Simulation summary

| Compound | Symmetry | Case | Theory | Remark | Formation enthalpy [eV] |
|---|---|---|---|---|---|
| PdNi2 | P-3m1 | neutral O interstitial, 27-atom cell, Pd-rich | r2SCAN+rVV10 | doubtful: it includes the strain energy of another functional's geometry | -1.00 |
| GeSi2C2Sn | I-4m2 | neutral C self-interstitial, 54-atom cell, from the pure elements | r²SCAN | - | 2.55 |
| α-Si3N4 | - | neutral N vacancy (site 4 of 4), 28-atom cell, N-rich | LDA | doubtful | 6.46 |
| orthorhombic GeSe | - | neutral Ge self-interstitial, 32-atom cell, Se-rich | rVV10 | - | 2.39 |